{"formula": "dissociation of adsorbed WOCl4 into adsorbed WCl4 and O on I-covered, Si-terminated tetragonal WSi2(112) (5.6 I nm⁻²)", "case": "periodic surface cell of 1.24 square nanometres", "xc": "harmonic transition-state theory on rev-vdW-DF2", "remark": "this method missed its lab check on clean surfaces' barriers; the surface itself rearranges; the layer rearranges into a higher form than its reference, and a lower one may exist; the layer has a lower arrangement that the search missed; the barrier may be too high, as the path starts above the reactants' lowest state; may include a further rebuilding of the surface; may be too fast, as any rise to the separated fragments isn't counted", "log10(k_f/s⁻¹) at 200 °C": -1.4, "log10(k_f/s⁻¹) at 300 °C": 1.0, "log10(k_f/s⁻¹) at 400 °C": 2.8}
{"formula": "one adsorbed Mn atom on a (110)-oriented Cu substrate compressed by 1.5% along both in-plane directions", "xc": "transition-state theory on PBEsol with r2SCAN+rVV10's prefactor", "remark": "not checked against measurements", "site-to-site jump frequency per path along the second-easiest direction at 25 °C [s⁻¹]": 1.6e-08, "site-to-site jump frequency per path along the second-easiest direction at 100 °C [s⁻¹]": 0.00020, "site-to-site jump frequency per path along the second-easiest direction at 250 °C [s⁻¹]": 9.1, "site-to-site jump frequency per path along the second-easiest direction at 400 °C [s⁻¹]": 3500}
{"formula": "monoclinic HfO2", "sg": "P21/c", "case": "W on Hf's site next to Y on Hf's site, charge -1, spin 1, about C1 symmetry, nucleus: W with 7 O at 1.99 to 2.19 Å, part of the defect and with the most spin", "xc": "r2SCAN on HSE06 geometries", "remark": "transition-metal guests' couplings missed their lab check; the orbital term is left out, and may be large; the isotropic part lacks core polarization; in a test radical the isotropic part was over 25% off the all-electron value", "anisotropic ¹⁸³W hyperfine coupling constant b (A∥ = a + 2b) [MHz]": 8.73}
{"formula": "NbBr5 + (CH3)3CNH2 → Nb((CH3)3CNH)Br4 + HBr (protonolysis, gas phase)", "xc": "PW6B95-D3(BJ)//ωB97X-D3(BJ)", "remark": "the same calculation in ωB97M-V missed its lab check on transition metals' reaction enthalpies", "enthalpy change from reactants to products at 298 K [kJ/mol]": 12.3}